DFT (r2SCAN) gives Sn$_3$Ga [Pm$\bar{3}$m] (in the Cu$_3$Ga lattice) a mean NN distance of 2.580 Å and an avg. NN distance at the Sn site (12 neighbors) of 2.580 Å. DFT (r2SCAN) predicts that ScIrCo$_2$ [P4/mmm] (in the ScIrRh$_2$ lattice) has a mean NN distance of 2.758 Å and an avg. NN distance at the Co site (12 neighbors) of 2.760 Å. DFT (r2SCAN) predicts that Y$_2$O [P$\bar{3}$m1] (in the Sc$_2$O lattice) has a mean NN distance of 2.277 Å and an avg. NN distance at the Y site (3 neighbors) of 2.277 Å. hybrid DFT (HSE06) predicts that Hg$_2$Zn$_5$S$_7$ [I$\bar{4}$m2] ((001)-plane biaxial strain: -3%, cell clamped out of plane) has a mean NN distance of 2.350 Å, a minimum distance from S to its nearest neighbors of 2.306 Å and a longest S bond length in the first coordination shell of 2.498 Å. DFT-PBEsol predicts that AlAg$_3$Cu$_4$ [Pmm2] (in the NiAg$_3$Cu$_4$ lattice) has a mean NN distance of 2.601 Å and an avg. NN distance at the Al site (12 neighbors) of 2.666 Å. DFT-PBEsol gives Os$_2$Co$_3$Ge [P$\bar{3}$m1] (in the Fe$_2$Co$_3$Ge lattice) a mean NN distance of 2.371 Å and an avg. NN distance at the Os site (14 neighbors) of 2.606 Å. r2SCAN+D3(BJ) predicts that Sb$_2$S$_7$ [P$\bar{1}$] ((001)-plane biaxial strain: -3%, cell clamped out of plane) has a mean NN distance of 2.250 Å, a minimum distance from Sb to its nearest neighbors of 2.353 Å and a longest Sb bond length in the first coordination shell of 2.572 Å. DFT (r2SCAN) predicts that FeIr3 [P63/mmc] (on the lattice of MoIr3) has a mean NN distance of 2.702 Å and an avg. NN distance at the Fe site (12 neighbors) of 2.729 Å.